Task: estimate the r²SCAN+rVV10 result for a (311) slab of LiGaGe (F-43m, cubic) (remark: may be polar).
Answer: γ_surf 1.0 J m⁻²

Q: What does r²SCAN+rVV10 give for a (0001) slab of KBaPt3Sb3 (P-6, hexagonal) (another cut) (remark: perhaps lowered by a distortion)?
A: The γ_surf is 0.7 J m⁻².

Q: What does GGA-PBE give for the (10-14) surface of NiPt2B2 (R-3m) (no spin) (remark: perhaps lowered by a distortion)?
A: The γ_surf is 1.1 J m⁻².

Q: What does r²SCAN+rVV10 give for a (100) slab of TaTc (Pm-3m, cubic)?
A: The γ_surf is 3.8 J m⁻².